Calculated properties

crystal  space group  case  theory  remark  result
non-crystalline InGaZnO4  -  Ga atom (bonded to 4 O; 3.75 Å from the defect) at an O vacancy holding one H (charge -1; as H on metal; the missing O was bonded to 2 Ga and 1 Zn; nearest metals Ga at 1.6 Å, Zn at 1.6 Å, Ga at 1.9 Å, Zn at 3.6 Å and Ga at 3.8 Å)  LAK on r²SCAN geometries  such values missed their lab check; a learned potential made the glass; metals trap two of the electrons, and in HSE06 such forms are almost never as stable as charge +1; includes a lasting rearrangement of the glass  nuclear quadrupole coupling constant C_Q of ⁷¹Ga 11.4 MHz
amorphous In-Ga oxide (In:Ga = 1:1)  -  Ga atom (neighbours O at 1.83, 1.84 and 1.88 Å; H at 1.58 Å; nearest metal Ga at 2.97 Å; 1.58 Å from the defect) at an O vacancy holding one H (charge 0; as H on metal; the missing O was bonded to 2 In and 1 Ga; nearest metals Ga at 1.8 Å, In at 2.3 Å, In at 2.6 Å, In at 3.7 Å and In at 3.7 Å)  LAK on r²SCAN geometries  a learned potential made the glass; it may ionize in a larger cell; this form is never the stable one in HSE06  atomic s spin population ρ_s in the PAW sphere 0.011 electrons; l = 1 projected spin population in the atom's PAW augmentation sphere 0.013 electrons; d spin density integrated over the atom's PAW sphere 0.001 electrons
wurtzite Al0.67Sc0.33N doped with Zn on 18.8% of cation sites and charge-compensated by vacancies on 6.25% of the N sites  -  zero stress, single Al23Sc16Zn9N45 SQS, lowest-energy unconstrained switching path found, 48 f.u. reversed  HSE06 on r²SCAN+rVV10 geometries  not checked against measurements  transition-state energy for polarization switching, relative to the initial polar state 31.2 meV per formula unit
bare tungsten(110)  -  reaction HfCp2Me2 → Hf(C5H5)2Me* + Me* (HfCp2Me2 = bis(cyclopentadienyl)dimethylhafnium) at a full inhibitor layer of aniline (bound by aniline → C6H6N* + ½ H2; 2.0 per nm²), lateral cell area 1.48 nm², under 10 Pa of gas  transition-state theory on optB88-vdW//r²SCAN+rVV10  not checked against measurements; from a constrained structure, not a true saddle; with estimated vibrations  log10(k/s⁻¹) from the adsorbed state at 250 °C -5.8
CH3C(CH)NCHCHN* → CH3C(C)NCHCHN* + H* on Al/Ni-terminated NiAl(110)  -  -  optB88-vdW//rev-vdW-DF2  not checked against measurements  ΔE of reaction with adsorbates at infinite separation 0.32 eV
sinoite (Si2N2O)  -  titanium incorporated on the silicon sublattice, lowest-energy configuration for each charge state  HSE06  not checked against measurements  ΔE_f (q = 0) at a hydrostatic volume change ΔV/V_0 = -1.5% 109 meV; ΔE_f (q = 0) at a hydrostatic volume change ΔV/V_0 = +1.5% -122 meV; strain-induced shift in formation energy under -2% in-plane biaxial strain on (001), charge state q = 0 226 meV; strain-induced shift in formation energy under +2% in-plane biaxial strain on (001), charge state q = 0 -342 meV; formation energy change ΔE_form of the defect in charge state 0 (uniaxial stress ∥ [100], -1% strain) 67 meV; formation energy change ΔE_form of the defect in charge state 0 (uniaxial stress ∥ [100], +1% strain) -74 meV
0°-aligned H-MoTe2 bilayer undergoing interlayer slip from AbA BcB to AbA CaC  -  strain: +4% biaxial, stacking order: bottom → top, anions: uppercase  optB86b-vdW  not checked against measurements; sensitive to the choice of valence shells  E_DW (shear wall, FK model) 0.859 eV/nm; tensile-type domain boundary energy (Frenkel-Kontorova) 1.401 eV/nm; width of a tensile domain wall in the Frenkel–Kontorova model 4.41 nm
ZnO (P63mc) with Lu on 2.78% of the Zn sites (1.2×10²¹ cm⁻³)  -  periodic array of neutral dopants, at the undoped r2SCAN lattice, no spin-orbit coupling  r2SCAN  not checked against measurements  shift of the valence band maximum on doping, referenced to the host atomic cores -0.024 eV; band-unfolding weight of the VBM state 90 %; proportion of the VBM wavefunction residing on Lu 0.1 %; CBM energy of the doped crystal relative to the pristine CBM, after alignment at the host cores -0.003 eV; remaining spectral weight at the bottom of the conduction band 99 %; Lu share of the CB edge 2.0 %
InSb  F-43m, no. 216  Ge_In at the (111) intrinsic stacking fault, charge state +1, relative to its bulk site on the lower-energy side of the polar fault  PBEsol on rescaled r²SCAN geometries (VASP)  not checked against measurements; uncertain by about 0.005 eV from the potential step across the fault  E_seg (hexagonal stacking, 0.5 Å from the fault midplane toward the cation face) 0.011 eV; relative defect energy ΔE at a hexagonal (h) site 3.3 Å from the fault mid-plane towards the anion-polar face 0.021 eV; site energy ΔE in a cubic stacking environment, 4.3 Å from the centre of the planar defect towards the cation-terminated face 0.008 eV
phosphosilicate glass (PSG) with P:Si = 1:8 (Si32P4O74 model)  -  reaction P-O + H2O → P-OH + H-O of one molecule with one P-O bond, at a typical P–O–P linkage of 133°, breaking bond 1.59 Å, target P bonded to 4 O, leaving O to 2 P  r²SCAN+rVV10  the glass is a bond-switching model  zero-point contribution to the precursor-state energy (referenced to the gas-phase molecule and pristine glass) 0.09 eV; zero-point energy correction to the reaction energy (relative to the free gas and the empty glass) 0.12 eV
monoclinic HfO2  P2_1/c, no. 14  zirconium incorporated on the hafnium sublattice neighboring nitrogen at an interstitial site, charge +2, C1 symmetry, local vibrational mode: the 2nd highest of 2, an asymmetric O-N-O stretch  r2SCAN  its lab check passed, but had no case like this  harmonic ¹⁴N → ¹⁵N isotope shift for the defect N atom -18.5 1/cm
the aqueous reaction H2O + Si(OH)(NHSiH3)3 → SiH3(NH2) + Si(OH)2(NHSiH3)2  -  undissociated molecules at 1 mol/L in pure water, no explicit solvent  LC-ωPBE-D3(BJ)/SMD//B3LYP-D4  checked against only a few measurements  Gibbs free energy of reaction at 25 °C -28.9 kJ mol⁻¹
hydrogen-terminated Si(001)-2×1 surface, in-plane strain +3.0% (positive = tensile)  -  neutral Ge atom on Si's site, 2.51 nm² slab cell  r²SCAN+rVV10  -  d_avg of the Ge–host bonds with Ge in atomic layer 6 2.42 Å; mean length of the Ge atom's bonds to the host (in the ninth atomic layer) 2.42 Å
amorphous In-Ga-Zn oxide (In:Ga:Zn = 2:1:1)  -  In atom (neighbours O at 2.08, 2.12, 2.15 and 2.28 Å; nearest metal Ga at 3.06 Å; 1.82 Å from the defect) with the most spin in its sphere at an O vacancy (charge +1; the missing O was bonded to 3 In; nearest metals In at 1.8 Å, In at 2.1 Å, In at 2.3 Å, In at 3.1 Å and Ga at 3.3 Å)  LAK on r²SCAN geometries  a learned potential made the glass; it may ionize in a larger cell; this form is never the stable one in HSE06  atomic s spin population ρ_s in the PAW sphere 0.111 electrons; l = 1 projected spin population in the atom's PAW augmentation sphere 0.071 electrons; d spin density integrated over the atom's PAW sphere 0.002 electrons
CH2CHCH2* → CH2CCH2* + H* on the Al-terminated θ-CuAl2(001) surface  -  -  rev-vdW-DF2  this method missed its lab check  barrier height from the adsorbed reactant to the transition state 1.34 eV
gaseous Zr(OiPr)  -  name: isopropoxozirconium  ωB97M-V//ωB97X-D3(BJ)  not checked against measurements  ionization energy without geometry relaxation 5.95 eV; adiabatic ionization energy 5.90 eV; vertical first electron affinity 0.18 eV; adiabatic electron affinity EA_ad 0.33 eV; vertical detachment energy (VDE) of the anion 0.46 eV